PBEsol run on tetragonal barium peroxide, -1.5% biaxial strain parallel to (110) finished: theoretical smallest direct gap = 2.047 eV
HISS run on Y2Sc2Se3S (space group Pm) finished: theoretical energy band gap = 0.00 eV
N12 run on Ag2Ga2SSe3 (space group C2), +1.6% biaxial strain parallel to (001) finished: V/N = 23.9 A^3/atom
r²SCAN+D3(BJ) run on nickel(II) telluride (space group R-3m), +2% [1-100] uniaxial strain, lateral dimensions fixed finished: near-Fermi-level density of states (DOS, window half-width ≈ 0.2 eV) = 0.677 states/eV per atom, mean Fermi velocity ⟨vF⟩ = 5.046 10⁵ m/s, energy difference ΔE with respect to the unstrained lattice = 2.499 meV per atom, uniaxial stress σ (positive in tension) = 1.824 GPa
GAM run on Al5P2AsSb2 (space group I-4m2) finished: elastic constant C33 = 98.45 GPa, elastic constant C44 = 48.43 GPa, VRH Poisson's ratio = 0.233, calculated Vickers hardness (empirical relation) = 6.006 GPa, longitudinal wave velocity of the polycrystalline aggregate = 5.767 km/s, transverse wave speed cT in a polycrystalline solid = 3.403 km/s
PBEsol run on chromium diarsenide (space group Pnnm) (remark: not the ground state) finished: crystallographic density Dx = 6.688 g cm⁻³, average nearest-neighbor distance = 2.443 angstrom, lattice parameter along the a axis = 5.361 angstrom, lattice parameter b = 6.211 angstrom, unit-cell edge length c = 3.010 angstrom, ⟨d⟩ from the Cr site to its 6 NNs = 2.455 angstrom
AK13 run on Mg3InAlS6 (space group R3m) finished: mh* (harmonic average over directions) = 1.154 m₀
mBEEF run on HfZrMo2Ge2 (space group I4mm) finished: theoretical energy band gap = 0.00 eV
PBEsol run on BaSrPd2Ga2Sn4 (space group Amm2) finished: min. optical phonon freq. at Γ (imag. as negative) = 61.61 1/cm
r²SCAN+SOC run on BaMg2Cu2 (space group I4/mmm), -0.75% uniaxial strain along [001] finished: V/N = 23.5 A^3/atom
HSE06 run on Pb2Cd2S3Te (space group R3m) finished: theoretical smallest direct gap = 1.714 eV
r²SCAN run on K5AuP2 (space group R-3m) finished: min. optical phonon freq. at Γ (imag. as negative) = 51.63 1/cm